According to r2SCAN meta-GGA, the (10-11) surface of W31N48 in P-31m has a surface energy of 2.07 J/m².
At the HSE06+D3 level, CdPtW3Se12 in P312 shows a theoretical band gap of 1.07 eV.
According to r2SCAN meta-GGA, Ir2TaGa in P4/mmm has a volume of 15.1 Å³ per atom.
According to HSE06+D3, NbW2Se2S3Cl in Pm has a net magnetic moment of 0.00 μB per atom.
At the r2SCAN meta-GGA level, the (1 3 0) AgRh2F7 surface in Imma (remark: may be polar) shows a surface energy of 0.58 J/m².
At the r2SCAN meta-GGA level, ScAu2Zn in Fm-3m shows a volume of 17.4 Å³ per atom.
At the r2SCAN meta-GGA level, MgCd2ZnS4 in I-42m shows a volume of 23.1 Å³ per atom.
According to r2SCAN meta-GGA, V8O7 in Fm-3m (NM calculation) has a volume of 9.2 Å³ per atom.
Measurements on GeO2 (amorphous) find an optical gap of 5.63 eV. At the HSE06 hybrid DFT level, GeO2 in I41/amd shows a theoretical band gap of 4.49 eV.
At the r2SCAN meta-GGA level, the (001) surface of Na17BaMg18RhBi17 in Cm shows an adsorption energy of whole CH4 in r2SCAN of -0.12 eV.
According to r2SCAN meta-GGA, Ti4Hg2Zn3 in I4/mmm has a volume of 16.8 Å³ per atom.
At the r2SCAN meta-GGA level, Al8AsP7 in P2/m shows a formation energy of -0.69 eV per atom.